Computed values

## Ga3Cu3Se4S2 (space group C2)
hybrid DFT (HSE06) results
mean atomic volume: 21 A^3/atom

## LiCdBi (space group F-43m)
PBEsol, quasi-harmonic to first order results
mean linear thermal expansivity at 300 K calculated with the PBEsol functional: 17.2 ppm/K
PBEsol mean coefficient of linear thermal expansion (CLTE) between 300 and 1000 K: 18.0 ppm/K
Grüneisen γ (PBEsol, 300 K): 1.24